DFT results

At the r2SCAN+rVV10 level, Cu$_{2}$ZnSnTe$_{2}$Se$_{2}$ [C2] shows a calculated energy band gap of 0.07 eV.
At the HSE06 level, ZnSnO2 [Pnnm] shows a calculated energy band gap of 3.25 eV.
At the G0W0 with spin-orbit coupling level, the magnesium selenide MgSe [P6$_{3}$/mmc] shows a calculated energy band gap of 3.79 eV. Experimentally, MgSe (zinc blende, F-43m) has a band gap of 4.05 eV (300 K).
At the HSEsol level, Si(SO$_{4}$)$_{2}$ [Pnnm] shows a calculated energy band gap of 6.57 eV.
At the r²SCAN level, alpha-rhombohedral B shows a calculated energy band gap of 1.61 eV. Experiment gives B (β, R-3m) a band gap of 1.53 eV (direct).
According to r²SCAN, Al$_{5}$O$_{3}$N$_{3}$ [P31m] has a calculated energy band gap of 4.01 eV.
According to r²SCAN, Ra3Hf8N12 [P321] has a calculated energy band gap of 0.00 eV.
According to r²SCAN, CaLa$_{4}$ThO$_{8}$(NO$_{3}$)$_{2}$ [P-1] has a calculated energy band gap of 2.17 eV.
According to HSE06, CsSc3Ta2W2O16 [C2/c] has a calculated energy band gap of 4.94 eV.
At the HSE06 level, the cerium titanium oxide CeTi$_{2}$O$_{6}$ [C2/m] shows a calculated energy band gap of 3.80 eV. Experiment gives it a band gap of 2.7 eV.
At the HSE06 level, the lutetium hafnium oxide Lu$_{2}$Hf$_{2}$O$_{7}$ [C2/m] shows a calculated energy band gap of 5.76 eV.
According to r²SCAN, Ni$_{3}$Au$_{2}$Al$_{4}$ intermetallic [I4/mmm] has a calculated energy band gap of 0.00 eV.
At the r²SCAN level, the hafnium indium carbide Hf$_{4}$In$_{2}$C$_{3}$ [P-3m1] shows a calculated energy band gap of 0.00 eV.
At the r²SCAN level, AcZrO2N [Pna21] shows a calculated energy band gap of 2.61 eV.
At the HSE06 level, Rb$_{3}$Sc$_{3}$Po$_{2}$Se$_{4}$ [C2/m] shows a calculated energy band gap of 1.88 eV.
According to r²SCAN, TaNbBC [Cmcm] has a calculated energy band gap of 0.00 eV.
According to DD-r2SCANH, SmAcO2I2 [Pmma] (remark: 4f levels left out) has a calculated energy band gap of 5.71 eV.
At the r²SCAN level, SrHf12C3N12 [C2/m] shows a calculated energy band gap of 0.00 eV.
At the r²SCAN level, Cs$_{3}$BO$_{3}$ [R-3c] shows a calculated energy band gap of 1.86 eV.
At the HSE06 level, GaAlSe$_{2}$S [P-3m1] shows a calculated energy band gap of 2.28 eV.
At the r²SCAN level, Yb3Cd2As2Se2 [R-3m] shows a calculated energy band gap of 0.00 eV.
At the HSE06 level, the barium lead selenide BaPbSe$_{2}$ [Fd-3m] shows a calculated energy band gap of 2.64 eV.
According to GW (G0W0@r2SCAN), ordered W$_{0.5}$Mo$_{0.5}$Te$_{2}$ [P-6m2] (start: r²SCAN) has a calculated energy band gap of 1.14 eV.
At the r²SCAN level, BaSrCa$_{5}$Bi$_{2}$SiO$_{6}$ [Fmm2] shows a calculated energy band gap of 1.30 eV.